| formula | symmetry | theory | crystal density [g/cm3] | E_compound − E_competing phases [meV per atom] | cohesive energy of the solid [eV/atom] | DOS at the Fermi level [per eV per atom] |
|---|---|---|---|---|---|---|
| La5Sn2Ge | Pbam | r²SCAN+rVV10 | 6.32 | 21 | 4.87 | 0.51 |